According to PBEsol on HSE06 geometries, interstitial C (charge +2; 0.9 Å into the 4H-SiC from the interface; nearest its centre are C at 0.0 Å, C at 1.5 Å and C at 1.5 Å) in a stack of SiO2/4H-SiC(1-100) (remark: atoms' shifts narrowly missed their lab check; one small model of the interface; includes a wider rearrangement of the stack; atoms move off their sites) has a defect-induced C 1s BE shift without final-state effects (one atom 1.5 Å from the defect center, 3rd highest signed value of the 3 site types there) of 1.10 eV, a defect-induced C 1s core-level binding energy shift (initial-state approximation, single atom at 1.5 Å from the defect centre, 2nd highest in value of 3 groups there) of 2.00 eV, an initial-state C 1s BE shift due to the defect for the atom with the highest of 3 distinct values 1.5 Å from its center of 2.31 eV, an initial-state Si 2p XPS shift produced by the defect at a single atomic site 2.4 Å from its center of 2.69 eV, a change in Si 2p binding energy on introducing the defect (initial-state model, 2-atom average at 2.6 Å from the defect centre) of 1.06 eV and an initial-state O 1s XPS shift produced by the defect at a single atomic site 2.6 Å from its center of 2.23 eV.
At the PBEsol on r2SCAN geometries level, N on C's site (2.1 Å into the electrode from the electrode's outer plane; nearest its centre are N at 0.0 Å, Ti at 2.0 Å and Ti at 2.0 Å) in a stack of monoclinic HfO2(001) between Ti3AlC(001) electrodes (remark: atoms' shifts narrowly missed their lab check; one small model of the interface; the stack's own moments are left out) shows an initial-state C 1s XPS shift produced by the defect at a single atomic site 4.0 Å from its center of 0.01 eV and an initial-state C 1s XPS shift produced by the defect at a single atomic site 4.1 Å from its center of 0.02 eV.